[LAK on r2SCAN geometries] a-Ga-Zn-O (cation ratio Ga:Zn = 5:1), Ga atom (neighbours O at 1.89, 1.93, 2.04 and 2.17 Å; H at 1.97 Å; nearest metal Ga at 2.72 Å; 1.76 Å from the defect) with the most spin in its sphere at an O vacancy holding one H (charge 0; as H on metal; the missing O was bonded to 2 Ga and 1 Zn; nearest metals Ga at 1.8 Å, Zn at 2.0 Å, Ga at 2.2 Å, Ga at 2.6 Å and Ga at 2.8 Å) (remark: a learned potential made the glass; this form is never the stable one in HSE06): net s spin on the atom (in its PAW sphere) = 0.099 electrons, net p spin on the atom (in its PAW sphere) = 0.059 electrons, net d spin on the atom (in its PAW sphere) = 0.008 electrons
[HSE06 on r2SCAN geometries] a-InGaZnO (In:Ga:Zn = 1:3:6), O atom (neighbours Zn at 2.07 Å (which has 4 O), In at 2.10 Å (5 O), Zn at 2.11 Å (5 O), In at 2.12 Å (4 O); 2.76 Å from the defect) at an O vacancy (charge +1; the missing O was bonded to 3 In and 1 Zn; nearest metals In at 2.3 Å, Zn at 2.5 Å, In at 2.5 Å, In at 2.6 Å and In at 3.0 Å) (remark: a learned potential made the glass; it may ionize in a larger cell; this form is never the stable one in HSE06): net s spin on the atom (in its PAW sphere) = 0.010 electrons, net p spin on the atom (in its PAW sphere) = 0.063 electrons
[r2SCAN] a-InGaZnO₄ (cooling rate 3 K/ps), H atom (neighbours Zn at 1.81 Å (which has 4 O), Zn at 2.13 Å (4 O); nearest O at 2.35 and 2.39 Å) with the most spin in its sphere at interstitial H (charge 0; as H on metal; nearest metals Zn at 1.8 Å, Zn at 2.1 Å, In at 2.6 Å, Zn at 2.8 Å and In at 3.1 Å) (remark: a learned potential made the glass; the structure isn't a minimum in HSE06; this form is never the stable one in HSE06): net s spin on the atom (in its PAW sphere) = 0.273 electrons
[HSE06 on r2SCAN geometries] a-Ga-Zn-O (cation ratio Ga:Zn = 1:2), Ga atom (neighbours O at 1.83, 1.86 and 1.90 Å; nearest metal Zn at 2.94 Å; 1.75 Å from the defect) with the most spin in its sphere at an O vacancy (charge +1; the missing O was bonded to 1 Ga and 3 Zn; nearest metals Ga at 1.7 Å, Zn at 1.8 Å, Zn at 2.6 Å, Zn at 2.6 Å and Zn at 3.5 Å) (remark: a learned potential made the glass; this form is never the stable one in HSE06): net s spin on the atom (in its PAW sphere) = 0.096 electrons, net p spin on the atom (in its PAW sphere) = 0.107 electrons, net d spin on the atom (in its PAW sphere) = 0.011 electrons
[LAK on r2SCAN geometries] a-In-Ga-O (cation ratio In:Ga = 1:5), Ga atom (neighbours O at 1.83, 1.84, 1.87 and 1.91 Å; nearest metal Ga at 3.07 Å; 4.69 Å from the defect) at an O vacancy (charge +1; the missing O was bonded to 3 Ga; nearest metals Ga at 1.7 Å, Ga at 1.9 Å, Ga at 2.3 Å, In at 3.5 Å and Ga at 3.7 Å) (remark: a learned potential made the glass; this form is never the stable one in HSE06): net s spin on the atom (in its PAW sphere) = 0.002 electrons, net p spin on the atom (in its PAW sphere) = 0.002 electrons, net d spin on the atom (in its PAW sphere) = 0.001 electrons
[r2SCAN] a-InGaZnO (In:Ga:Zn = 2:1:2), In atom (neighbours O at 2.15, 2.15, 2.15, 2.16 and 2.17 Å; nearest metal Zn at 2.94 Å; 4.52 Å from the defect) at an O vacancy holding one H (charge 0; as H on metal; the missing O was bonded to 2 In and 1 Zn; nearest metals Zn at 1.8 Å, In at 2.1 Å, In at 2.4 Å, Zn at 2.9 Å and Ga at 3.6 Å) (remark: a learned potential made the glass; this form is never the stable one in HSE06): net s spin on the atom (in its PAW sphere) = 0.001 electrons, net p spin on the atom (in its PAW sphere) = 0.000 electrons, net d spin on the atom (in its PAW sphere) = 0.001 electrons
[r2SCAN] a-InGaZnO (In:Ga:Zn = 1:1:4), Zn atom (neighbours O at 1.92, 1.95 and 1.96 Å; nearest metal Ga at 2.70 Å; 1.92 Å from the defect) at an O vacancy (charge +1; the missing O was bonded to 1 In and 2 Zn; nearest metals Zn at 1.8 Å, In at 1.9 Å, Zn at 1.9 Å, Zn at 2.9 Å and In at 3.0 Å) (remark: a learned potential made the glass; this form is never the stable one in HSE06): net s spin on the atom (in its PAW sphere) = 0.009 electrons, net p spin on the atom (in its PAW sphere) = 0.025 electrons, net d spin on the atom (in its PAW sphere) = 0.018 electrons
[HSE06 on r2SCAN geometries] glassy Ga₂O₃, O atom (neighbours Ga at 1.78 Å (which has 4 O), Ga at 1.78 Å (3 O); 3.3 Å from the defect) at an O vacancy (charge +1; the missing O was bonded to 4 Ga; nearest metals Ga at 1.7 Å, Ga at 2.1 Å, Ga at 2.2 Å, Ga at 2.3 Å and Ga at 3.3 Å) (remark: a learned potential made the glass; this form is never the stable one in HSE06): net s spin on the atom (in its PAW sphere) = 0.003 electrons, net p spin on the atom (in its PAW sphere) = 0.051 electrons
[LAK on r2SCAN geometries] amorphous In-Ga-Zn oxide (In:Ga:Zn = 1:4:1), In atom (neighbours O at 2.05, 2.05, 2.16, 2.19, 2.20 and 2.56 Å; nearest metal Ga at 3.02 Å; 4.53 Å from the defect) at an O vacancy (charge +1; the missing O was bonded to 2 Ga; nearest metals Ga at 1.9 Å, Ga at 2.4 Å, Zn at 2.7 Å, Ga at 2.9 Å and Zn at 3.0 Å) (remark: a learned potential made the glass; this form is never the stable one in HSE06): net s spin on the atom (in its PAW sphere) = 0.003 electrons, net p spin on the atom (in its PAW sphere) = 0.000 electrons, net d spin on the atom (in its PAW sphere) = 0.001 electrons
[LAK on r2SCAN geometries] a-InGaZnO (In:Ga:Zn = 1:1:2), O atom (neighbours Ga at 1.88 Å (which has 4 O), Zn at 2.00 Å (4 O), In at 2.10 Å (4 O), Zn at 2.21 Å (5 O); 3.78 Å from the defect) at an O vacancy (charge +1; the missing O was bonded to 2 In and 2 Zn; nearest metals In at 2.0 Å, Zn at 2.0 Å, In at 2.5 Å, Zn at 2.6 Å and Zn at 3.5 Å) (remark: a learned potential made the glass; this form is never the stable one in HSE06): net s spin on the atom (in its PAW sphere) = 0.003 electrons, net p spin on the atom (in its PAW sphere) = 0.041 electrons
[r2SCAN] amorphous In-Ga-Zn oxide (In:Ga:Zn = 2:3:1), H atom (neighbours Zn at 1.76 Å (which has 5 O); nearest O at 2.26 and 2.46 Å) with the most spin in its sphere at interstitial H (charge 0; as H on metal; nearest metals Zn at 1.8 Å, Ga at 2.6 Å, Ga at 2.7 Å, Ga at 2.9 Å and Zn at 3.1 Å) (remark: a learned potential made the glass; this form is never the stable one in HSE06): net s spin on the atom (in its PAW sphere) = 0.270 electrons
[LAK on r2SCAN geometries] a-In-Ga-O (cation ratio In:Ga = 1:1), O atom (neighbours Ga at 1.87 Å (which has 3 O), Ga at 1.94 Å (5 O), In at 2.27 Å (5 O); 3.38 Å from the defect) at an O vacancy (charge +1; the missing O was bonded to 1 In and 2 Ga; nearest metals Ga at 1.9 Å, Ga at 2.0 Å, In at 2.5 Å, In at 2.9 Å and Ga at 3.2 Å) (remark: a learned potential made the glass; it may ionize in a larger cell; this form is never the stable one in HSE06): net s spin on the atom (in its PAW sphere) = 0.005 electrons, net p spin on the atom (in its PAW sphere) = 0.062 electrons